Computed values

Compound  Functional  Remark  Φm,vac (separated metal slab) [eV]  Work of separation W_sep without relaxation [J m-2]
crystalline Pd3Zr–ZrO2 interface, with 2 interfacial O atoms per nm²  DFT (r2SCAN)  a learned potential made the glass  4.669  3.480
crystalline NbV–Al2O3 interface, with 4.5 interfacial O atoms per nm²  DFT (r2SCAN)  a learned potential made the glass  4.598  2.662